alpha-Ga<sub>2</sub>O<sub>3</sub> (space group R-3c), chromium replacing gallium (Cr<sub>Ga</sub>), charge q = 0, 2S = 3, n<sub>def</sub> = 1×10²⁰ cm⁻³ by HSE06 (partly with r2SCAN force constants) + T-matrix and Boltzmann transport (remark: the same calculation in r2SCAN missed its lab check; leaves out scattering by the defect's spin or reorientation) → average phonon-defect relaxation rate 1/τ at 1.5 THz, force-constant change only 0.14 ns⁻¹, average phonon-defect relaxation rate 1/τ at 2 THz, force-constant change only 0.45 ns⁻¹, average phonon-defect relaxation rate 1/τ at 3 THz, force-constant change only 2.4 ns⁻¹, average phonon-defect relaxation rate 1/τ at 4 THz, force-constant change only 12 ns⁻¹, average phonon-defect relaxation rate 1/τ at 6 THz, force-constant change only 18 ns⁻¹, average phonon-defect relaxation rate 1/τ at 8 THz, force-constant change only 15 ns⁻¹
β-Si<sub>3</sub>N<sub>4</sub>, arsenic replacing silicon (As<sub>Si</sub>), q = -3, As relaxed into a vacancy–As_i-like complex, phonon–electron scattering omitted, n<sub>def</sub> = 1 × 10^20 cm^-3 by HSE06 (partly with r2SCAN force constants) + T-matrix and Boltzmann transport (remark: the same calculation in r2SCAN missed its lab check on dopants that give free carriers; the defect's scattering is probably a little low; this method makes the pure crystal's conductivity far too high) → average phonon-defect relaxation rate 1/τ at 2 THz, force-constant change only 1.2 ns⁻¹, average phonon-defect relaxation rate 1/τ at 3 THz, force-constant change only 15 ns⁻¹, average phonon-defect relaxation rate 1/τ at 4 THz, force-constant change only 80 ns⁻¹, average phonon-defect relaxation rate 1/τ at 6 THz, force-constant change only 200 ns⁻¹, average phonon-defect relaxation rate 1/τ at 8 THz, force-constant change only 230 ns⁻¹, average phonon-defect relaxation rate 1/τ at 12 THz, force-constant change only 210 ns⁻¹
rhombohedral GaInZnO<sub>4</sub> (space group R3m), arsenic replacing zinc (As<sub>Zn</sub>), ordered model, q = +1, n<sub>def</sub> = 1×10²⁰ cm⁻³, without phonon-carrier scattering by HSE06 (partly with r2SCAN force constants) + T-matrix and Boltzmann transport (remark: the same calculation in r2SCAN missed its lab check on dopants that give free carriers; the defect's scattering is probably a little low; the real, disordered material conducts heat much less well) → average phonon-defect relaxation rate 1/τ at 0.5 THz, force-constant change only 0.094 ns⁻¹, average phonon-defect relaxation rate 1/τ at 1 THz, force-constant change only 2.4 ns⁻¹